Calculated properties

Within DFT-PBEsol, SnSi2Ge3 [I-4m2] (remark: doubtful: the gap is so narrow that the bands may be crossed or inverted) is found to have a calculated band gap Eg of 0.1 eV.